When ordered Mg₀.₂₅Zn₀.₇₅O (Pm, no. 6) is calculated with HSE06 (remark: doubtful: it includes the strain energy of another functional's geometry), the total energy with respect to the Cc-ordered phase is 0.015 meV per atom.